Computed values

| formula | system | method | remark | CQ(⁸⁷Sr) [MHz] | nuclear quadrupole coupling asymmetry η | ∫(ρ↑ − ρ↓) dV over the atom's Voronoi cell [electrons] | local s-channel spin population (PAW-sphere projection) [electrons] | atomic d spin population ρd (PAW sphere) [electrons] |
|---|---|---|---|---|---|---|---|---|
| antiferrodistortive O3SrTi | Cu-on-Ti substitution (Cu_{Ti}), charge -1, spin 1, about C1 symmetry, nucleus: Sr with 12 O at 2.67 to 2.87 Å, 3.34 Å from the atom with the most spin, mean of 6 alike | HSE06 | some of the distortion may be the host's own | -4.68 | 0.85 | -0.002 | -0.001 | -0.001 |